DFT results

Formula & Symmetry & Case & Theory & Remark & Result \\
\hline
AlPd3 & I4/mcm, no. 140 & tin-on-aluminum substitution, sublattice concentration 1/8 & r2SCAN & - & density of states within about 0.4 eV of the Fermi level 0.495 states/eV per atom \\
Mo2SSe3 & Pmm2, no. 25 & neutral missing sulfur atom, 48-atom cell, chemical potentials of the pure elements & PET-OMat-S (machine-learned potential) & doubtful: it includes the strain energy of another functional's geometry & formation energy 3.0 eV \\
Al2CaSe4 & Cccm, no. 66 & silicon-on-aluminum substitution, sublattice concentration 1/12 & PBEsol & - & substitution energy 2.4 eV \\
CaYS2 & P4/mmm & (110) surface, 11.0 Å film & MVS & doubtful & work function 1.8 eV \\
Al3Hf3Ni2Pd & P-62m, no. 189 & - & HSE06 & - & density of states within about 0.4 eV of the Fermi level 0.297 states/eV per atom \\
LaPdGa2Si & Imm2 & (100) surface, 8.4 Å film & r2SCAN & - & work function 4.0 eV \\
Al3Fe4Ga & Pmmm, no. 47 & - & BEEF-vdW & doubtful: it includes the strain energy of another functional's geometry & formation energy -0.2 eV per atom \\
Mo2Si4TaTi & Pmm2, no. 25 & neutral missing silicon atom (next to 2 Mo, 6 Si, 2 Ta and 2 Ti), 32-atom supercell & r2SCAN & - & mean outward shift of the defect site's first shell of neighbours -0.113 Å; largest shift of a host atom 0.610 Å \\